Simulation summary

Q: What does PBEsol give for Be2Ag4SiGeS8 (Amm2)?
A: The mean electron mass is 0.26 electron masses.

Q: What does PBEsol give for cubic BaZrO3 (Pm-3m) (-2% biaxial strain in the (110) plane)?
A: The mean electron mass is 0.47 electron masses.

Q: What does SCAN give for Al5B2P2As5 (R3m) (+2% biaxial strain in the (0001) plane)?
A: The mean electron mass is 0.27 electron masses.

Task: estimate the PBEsol result for CaOF (C2/m) (+3.6% biaxial strain in the (001) plane).
Answer: mean electron mass 1.24 electron masses

Task: estimate the LDA result for Si2H2Cl4 (P21/c) (+1.5% uniaxial strain along [001], other dimensions held).
Answer: mean electron mass 1.63 electron masses

Q: What does GAM give for In2Ga3P4Sb (Cm) (+1.2% uniaxial strain along [010])?
A: The mean electron mass is 0.09 electron masses.

Q: What does r2SCAN+rVV10 give for C4H9PO4Se (Pc) (remark: doubtful)?
A: The mean electron mass is 2.93 electron masses.

Q: What does rVV10 give for C6H14O5 (C2)?
A: The mean electron mass is 2.72 electron masses.

Q: What does rev-vdW-DF2 give for BN (Fmm2)?
A: The mean electron mass is 0.47 electron masses.

Task: estimate the rev-vdW-DF2 result for Pb2CaB6O12 (R-3) (-0.75% biaxial strain in the (0001) plane).
Answer: mean electron mass 2.52 electron masses

Task: estimate the r2SCAN+rVV10 result for C2H5N3O3 (Cc).
Answer: mean electron mass 2.20 electron masses

Task: estimate the r2SCAN+rVV10 result for C18H10Cl2 (P-1) (at 4 GPa) (remark: doubtful).
Answer: mean electron mass 4.10 electron masses

Q: What does r2SCAN+D3(BJ) give for Sr2SeI2 (R-3m)?
A: The mean electron mass is 0.78 electron masses.

Task: estimate the r2SCAN result for NaIn3As2S2 (P-4m2).
Answer: mean electron mass 0.10 electron masses

Q: What does EV93 give for CO2-III?
A: The mean electron mass is 0.74 electron masses.

Q: What does rSCAN give for MgNa2SnS4 (P-42m)?
A: The mean electron mass is 0.33 electron masses.

Task: estimate the HSE06+D3(BJ) result for C4H4TlI3N2 (P-1) (+0.75% uniaxial strain along [010]) (remark: doubtful).
Answer: mean electron mass 1.80 electron masses

Task: estimate the rev-vdW-DF2 result for WMo3S2Te6 (Imm2) (+1.5% biaxial strain in the (010) plane).
Answer: mean electron mass 0.63 electron masses

Q: What does optB88-vdW give for CB4Cl6O (R3m) (at 0.5 GPa)?
A: The mean electron mass is 2.37 electron masses.

Task: estimate the HSE06 result for CaPb3Ge2O8 (C2).
Answer: mean electron mass 1.21 electron masses

Task: estimate the rVV10 result for CoC4N2H4Br2 (Cmmm) (remark: doubtful: the gap is so narrow that the bands may be inverted).
Answer: mean electron mass 2.35 electron masses

Q: What does PBEsol give for Ca2SnSiP4 (I-4) (on the lattice of Cd2SnSiP4) (remark: doubtful)?
A: The mean electron mass is 0.65 electron masses.

Q: What does PBEsol give for B-type Y2O3 (at 10 GPa)?
A: The mean electron mass is 1.14 electron masses.

Task: estimate the PBEsol+D3 result for Ag2AlGaS4 (I-4).
Answer: mean electron mass 0.19 electron masses

Task: estimate the PBEsol result for NaLiH2S2 (Pm).
Answer: mean electron mass 0.48 electron masses

Task: estimate the MS2 result for PdSeBr (C2/m).
Answer: mean electron mass 0.48 electron masses

Task: estimate the r2SCAN+D4 result for C7H3F2As (P21/m).
Answer: mean electron mass 2.86 electron masses

Q: What does r2SCAN give for Cu6TiWSe8 (F-43m)?
A: The mean electron mass is 0.99 electron masses.

Q: What does optB88-vdW give for Rb6H4ClF (C2/m)?
A: The mean electron mass is 0.50 electron masses.

Q: What does r2SCAN give for K2GeI6 (I4/m)?
A: The mean electron mass is 0.34 electron masses.

Task: estimate the vdW-DF-cx result for SbIn3S6 (P21/m).
Answer: mean electron mass 0.41 electron masses

Task: estimate the PBEsol result for HfZrO4 (Pc).
Answer: mean electron mass 1.89 electron masses